Computed values

GGA-PBEsol predicts that rutile-structured TiO2 with Ti-site co-substitution of 1 Sc and 1 V per 16-f.u. supercell (lowest-energy ordering found, stress-free Cm structure, ideal rutile setting with a ≤ b, clamped single-domain response at 0 K) (remark: the same calculation in r2SCAN+rVV10 missed its lab check; the cell is polar, so this may be a frozen ferroelectric's response; undoped rutile TiO2 comes out much too soft) has a lowest principal value of the static dielectric constant κ of 249, an intermediate principal static dielectric constant of 250 and a maximum principal static relative permittivity of 446. r2SCAN+rVV10 with PBEsol's Born charges and ε∞ predicts that a coherent, periodic (111) multilayer of perovskite-phase SrZrO3 and BaZrO3 (1 and 1 cation planes in turn, stress-free, space group Pmn21, pseudocubic axes a ≤ b ≤ c, single domain at 0 K and fixed strain) (remark: not checked against measurements; the cell is polar, so this may be a frozen ferroelectric's response) has a lowest principal value of the static dielectric constant κ of 34.4, an intermediate principal static dielectric constant of 39.1 and a maximum principal static relative permittivity of 45.4. r2SCAN+rVV10 with PBEsol's Born charges and ε∞ predicts that perovskite-type SrZrO3 in which sodium replaces 1 of the strontium atoms and fluorine replaces 1 of the oxygen atoms in 8 formula units (most favorable arrangement found, cell and ions relaxed, space group Pm, pseudo-cubic axes with a ≤ b ≤ c, monodomain fixed-strain response at 0 K) (remark: this method missed its lab check; the cell is polar, so this may be a frozen ferroelectric's response; its force constants are noisier than usual) has a lowest principal value of the static dielectric constant κ of 29.9, an intermediate principal static dielectric constant of 34.9 and a maximum principal static relative permittivity of 37.3. r2SCAN+rVV10 with PBEsol's Born charges and ε∞ predicts that SrZrO3 (perovskite, 8 f.u.) with Al-for-Zr substitution (×1) and interstitial H (×1) (lowest-energy configuration found, zero stress, space group P1, pseudocubic axes a ≤ b ≤ c, single-domain response at 0 K and constant strain) (remark: this method missed its lab check; the cell is polar, so this may be a frozen ferroelectric's response) has a lowest principal value of the static dielectric constant κ of 26.4, an intermediate principal static dielectric constant of 30.6 and a maximum principal static relative permittivity of 50.1.